First-principles data

r2SCAN+rVV10 predicts that Hf2 Lu1 O6 Rb1 [P21/m] has a magnetic moment of 0.0 Bohr magnetons per atom.